Computed values

With LDA, we obtain for Si2CGe (Pmn21) a lattice constant a of 3.365 Å, a lattice constant b of 7.120 Å, a lattice constant c of 4.840 Å, a density of 4.033 g/cm³ and a mean distance to the nearest neighbour of 2.006 Å.
With rSCAN, we obtain for Pb2ZrTiO6 (P4mm) a volume of 13.7 Å³ per atom.